Task: estimate the r²SCAN+U result for Ba2Mn4O11Tb2 (Ibam).
Answer: net moment of the non-4f electrons 0.00 μB per formula unit

Q: What does r2SCAN meta-GGA give for MgNd2O6Ru (P2_1/c)?
A: The net moment of the non-4f electrons is 2 μB per formula unit and the magnetization μ₀M without 4f moments is 0.19 T.

Task: estimate the r2SCAN meta-GGA result for MnNd4OSe6 (P6_3mc).
Answer: net moment of the non-4f electrons 0.00 μB per formula unit

Q: What does r²SCAN+U give for Mn2O12Tb5 (C2/m) (remark: 4f levels left out)?
A: The net moment of the non-4f electrons is 5 μB per formula unit, the magnetization μ₀M without 4f moments is 0.24 T and the percentage spin polarisation at EF without 4f moments is 98.